DFT results

HSE06+D3(BJ) run on 4H(a)-Se2Ta, ultrathin sheet, 2-layer stack finished: calculated band gap = 0.00 eV [observed: bulk Se2Ta (2H, P63/mmc): band gap = 0 eV (a metal, no gap)]
HSE run on AsBi2La4N2 (C2/m), (010) slab, 8.3 Å thick film finished: calculated band gap = 0.39 eV
HSE12s run on CrMnO8Sb2 (Cmmm) (remark: not the ground state) finished: calculated band gap = 2.94 eV
PBEsol0 run on SSe2Y2 (C2/m) finished: calculated band gap = 2.85 eV
r2SCAN+SOC run on intermetallic Pd8AuZn2 (C2/m), (100) slab, 13.1 Å thick film finished: calculated band gap = 0.00 eV
LDA+SOC run on intermetallic CaY3, thin (0001)-oriented layer, film thickness ca. 11 Å, {0001} surface in the underlying hexagonal setting, Mg substitution at the outermost Ca positions finished: calculated band gap = 0.00 eV
vdW-DF3-opt2 run on intermetallic TaAu5 (P-62m), (10-10) slab, 17.1 Å thick film finished: calculated band gap = 0.00 eV
LDA run on intermetallic CaMgZn2Al (I-4m2), (100) slab, 6.3 Å thick film finished: calculated band gap = 0.00 eV
r²SCAN run on intermetallic MgPd5Zn2 (I4/mmm), (100) slab, 6.1 Å thick film finished: calculated band gap = 0.00 eV
r2SCAN+SOC run on ordered Rb0.8K0.2F (I4/mmm) finished: calculated band gap = 6.39 eV
r2SCAN+SOC run on calcium iridium germanide Ca3Ir2Ge4 (C2/m), (010) slab, 8.6 Å thick film finished: calculated band gap = 0.00 eV
HSE run on double perovskite La2MgO6Rh, (010) slab, 8.4 Å thick film finished: calculated band gap = 1.51 eV
HISS run on cobalt aluminum germanide CoAl6Ge2 (P-62m), (10-10) slab, 5.7 Å thick film finished: calculated band gap = 0.00 eV
HSE12s run on intermetallic CoNi2Al2, thin (001)-oriented layer, ~7 Å thick, indexed on the ordered crystal's axes, outermost Ni replaced by Pt finished: calculated band gap = 0.00 eV
HSE03 run on ZrNb2Mo2 (Cmcm) finished: calculated band gap = 0.00 eV
HSE run on Ta3WRu2 (Imma) finished: calculated band gap = 0.00 eV
HSE03 run on Ba2GeO2Te2 (P21/m), (010) surface, 9.6 Å film finished: calculated band gap = 1.90 eV
r²SCAN run on intermetallic DyTi2Ga4 (I4/mmm) finished: calculated band gap = 0.00 eV
HSE run on intermetallic Au2Ag7 (P-31m) finished: calculated band gap = 0.00 eV
GGA-PBEsol run on platinum germanide Pt5Ge (C2/m), (110) slab, 4.5 Å thick film finished: calculated band gap = 0.00 eV
LDA run on As2In5P2Sb (P1) finished: calculated band gap = 0.00 eV
r²SCAN run on intermetallic Pt2Cu5 (C2/c) finished: calculated band gap = 0.00 eV
HSE run on Al3GaPSb3 (R3m), (11-20) slab, 4.2 Å thick film finished: calculated band gap = 2.20 eV
r²SCAN run on intermetallic Pt2Ni3 (I4/mmm), (110) slab, 7.6 Å thick film finished: calculated band gap = 0.00 eV
HSE run on ScAl2Si (I-4m2) finished: calculated band gap = 0.00 eV
HSE06+D3(BJ) run on gallium aluminum telluride GaAl2Te3 (C2/m), ultrathin sheet, 1L finished: calculated band gap = 2.39 eV
HISS+SOC run on cesium gallium fluoride Cs3GaF6 (R-3) finished: calculated band gap = 9.07 eV
mBEEF run on Y3AuAl3Si2 (P-62m), (10-10) surface, 6.0 Å film finished: calculated band gap = 0.00 eV
HSEsol run on ordered InTe0.5Se0.5 (P-3m1), ultrathin sheet, 1L finished: calculated band gap = 1.83 eV
B1WC run on lithium cadmium gallium sulfide LiCd2GaS4 (I-42m) finished: calculated band gap = 3.01 eV
PBEsol+DMFT run on hafnium chromium phosphide HfCrP (Pnma) finished: calculated band gap = 0.00 eV
r²SCAN run on indium gallium aluminum telluride In2GaAlTe4 (C2), (100) slab, 17.6 Å thick film finished: calculated band gap = 1.03 eV